Q: What does DFT (r2SCAN) give for Ti₄AlC₂Se in #187?
A: The average DOS within approximately ±0.2 eV of the Fermi level is 0.248 states/eV per atom.

Task: estimate the mBEEF result for TiRu₃ in #44 (in the CrRu₃ lattice).
Answer: average DOS within approximately ±0.2 eV of the Fermi level 0.855 states/eV per atom and mean Fermi speed 4.115 10⁵ m/s